| Crystal | Space group | Case | Method | Remark | Result |
|---|---|---|---|---|---|
| monoclinic Hf$_{4}$Zr$_{3}$ScSi$_{4}$Ge$_{4}$ | Cm, No. 8 | - | SevenNet-l3i5 (machine-learned potential) | - | average volume per atom 18 Å³/atom |
| trigonal GaAlNP(11$\bar{2}$0) slab | P3m1, No. 156 | thickness t = 5.2 Å | r2SCAN meta-GGA | doubtful: it includes the strain energy of another functional's geometry | γ$_{surf}$ 0.8 J m⁻² |
| tetragonal SnSi$_{2}$Ge$_{3}$(100) slab | I$\bar{4}$m2, No. 119 | 4.1 Å layer with hydrogen surface passivation | HSE06@PBE | - | ionisation energy 5.1 eV |
| orthorhombic MgZnSn$_{4}$O$_{10}$ | Amm2, No. 38 | - | DFT (PBE) | - | lattice parameter along the a axis 10.37 Å; cell parameter along the b axis 3.991 Å; lattice constant c 10.48 Å |
| orthorhombic TaNbO$_{5}$(100) slab | Pmn2$_{1}$, No. 31 | thickness t = 9.5 Å | HSE06@PBE | - | calculated direct gap E$_{g}$,dir 4.228 eV |
| BaZrTe6 | Amm2 | - | DFT-LDA | doubtful: it includes the strain energy of another functional's geometry | E$_{f}$ -0.7 eV atom⁻¹ |
| rhombohedral InGaSbBi(11$\bar{2}$0) slab | R3m, No. 160 | thickness t = 4.5 Å | DFT (PBEsol) | - | calculated electronic band gap 0.9 eV |
| monoclinic Mg$_{2}$BeCd$_{2}$Te$_{5}$ | Cm, No. 8 | $\mathrm{S_{Te}}$ center (site 3 of 5), substituted fraction x = 1/15 | LAK | doubtful: it includes the strain energy of another functional's geometry | ΔE$_{sub}$ -1.1 eV |
| rhombohedral PbCdTe$_{2}$(11$\bar{2}$0) slab | R$\bar{3}$m, No. 166 | thickness t = 4.4 Å | DFT (PBEsol) | - | ionisation energy 4.9 eV |
| Ge3N4 | P31c | neutral N vacancy (site 2 of 4), 28-atom cell, Ge-rich | PET-OMat-S (machine-learned potential) | - | E$_{form}$ 2.2 eV |
| YLuN2 | P4/mmm | - | DFT (PBE) | - | incompressibility 168 GPa |
| monoclinic In$_{4}$TeSe$_{2}$S | Pm, No. 6 | sheet, 2-layer-thick film | PBE+D3(BJ) | - | m$_{e}$* 0.17 m₀ |
| α-SnO | P4/nmm, No. 129 | sheet, 1L | PBE+D3(BJ) | - | cleavage energy 0.5 J m⁻² |
| rhombohedral ScGa$_{3}$O$_{6}$ | R3, No. 146 | - | HSE03 | doubtful: it includes the strain energy of another functional's geometry | E$_{mix}$ (ref. Sc$_{2}$O$_{3}$ and Ga$_{2}$O$_{3}$, both R$\bar{3}$c) 22.38 meV/atom |
| rhombohedral NaYF$_{4}$ | R$\bar{3}$m, No. 166 | $\mathrm{O_{F}}$ center (10-fold site), doped with 25% oxygen | r2SCAN meta-GGA | - | cell spin magnetic moment 1 Bohr magnetons; maximum atom-resolved spin moment 0.510 Bohr magnetons |
| monoclinic TiIrSi$_{2}$(010) slab | P2$_{1}$/m, No. 11 | thickness t = 4.0 Å | DFT (PBE) | - | density of states N(E) averaged over approximately E$_{F}$ ± 0.2 eV 0.560 states/eV per atom |